Computed values

Calculations on Al2GaP3 in C2/m with DFT-PBEsol yield a mean atomic volume of 16.2 Å^3/atom.
Calculations on an Au atom occupying an Ag lattice site in Ag2Al9Ti in P4/mmm (on 1 of 8 sublattice sites) with DFT (r2SCAN) yield a D(E) averaged from about 0.4 eV below to about 0.4 eV above E_F of 0.389 states/eV per atom.
Calculations on a neutral Pb monovacancy (site 6 of 7) in Pb7S3SeTe3 in Cm (supercell size: 42 atoms) with hybrid DFT (HSE06) yield a theoretical maximum bandgap in the neighbourhood of the Fermi energy of 1.046 eV and a theoretical ε(lowest unoccupied) − ε(highest occupied) of 0.000 eV.
Calculations on a Na atom occupying a Nb lattice site in N5Nb4 in I4/m (doped with 25% sodium) with optB86b-vdW yield a D(E) averaged from about 0.4 eV below to about 0.4 eV above E_F of 0.204 states/eV per atom.
With DFT-PBEsol, we obtain for the IrNi4 (110) surface in I4/m (film 11.9 angstroms in thickness) a vacuum work function of 4.64 eV.
Calculations on the HfN2Zr3 (010) surface in Amm2 (film 15.2 angstroms in thickness) with r2SCAN+SOC yield a vacuum work function of 3.31 eV.
Calculations on a Zn atom occupying a Sn lattice site in CaGaIrSn in Cmc21 (on 1 of 8 sublattice sites) with DFT (r2SCAN) yield a D(E) averaged from about 0.4 eV below to about 0.4 eV above E_F of 0.432 states/eV per atom.
Calculations on a Hf atom occupying an In lattice site in InNb3 in Pm-3n (on 1 of 8 sublattice sites) with DFT-PBEsol yield a substitution energy E_sub of -0.26 eV.